DFT results

1. PbC$_{4}$O$_{4}$ in I4$_{1}$/amd, neutral missing carbon atom (3-fold site), 36-atom cell, from the pure elements: HSE E$_{f}$ 1.75 eV
2. Al$_{2}$SSe$_{2}$ in I4$_{1}$md, chlorine incorporated on the sulfur sublattice, 1 in 6: TASK largest single-site spin moment (m$_{max}$) 0.134 μB
3. Y$_{4}$AuAsSe$_{2}$ in P2/m, neutral missing yttrium atom (next to 2 As, 1 Au and 3 Se), 32-atom cell, from the pure elements: HSE (remark: doubtful: it includes the strain energy of another functional's geometry) E$_{f}$ 2.83 eV
4. TaCoCuAl(110) surface in F-43m, 8.4 Å film: GGA-PBEsol WF 4.71 eV
5. Bi$_{3}$GaO$_{6}$ in P2$_{1}$/c, nitrogen incorporated on the oxygen sublattice (site 2 of 3), 1 in 24: GGA-PBEsol total spin moment per cell 1 μB, largest single-site spin moment (m$_{max}$) 0.403 μB
6. TaSn$_{3}$S$_{2}$Se$_{6}$ in P3m1, neutral sulfur-on-selenium antisite defect (site 5 of 6), 36-atom cell: rVV10 near-Fermi-level density of states (DOS, window half-width ≈ 0.4 eV) 0.263 states/eV per atom
7. Cu2B2SSe3 in C2, As substituting for S, 1 in 4: mBEEF (remark: doubtful: the moment doesn't fit the electron count, so bands are partly filled on this k-mesh) total spin moment per cell 0.890 μB, largest single-site spin moment (m$_{max}$) 0.159 μB
8. BaCuGe$_{3}$ in I4mm: r²SCAN formation energy -0.37 eV/atom